| Compound | Symmetry | System | Theory | Calculated widest gap near the Fermi level [eV] | Calculated gap between filled and empty levels [eV] |
|---|---|---|---|---|---|
| Ag4Cl3Br | I-42m | S substituting for Cl (site 2 of 2), 1 in 12 | r2SCANh | 1.602 | 0.000 |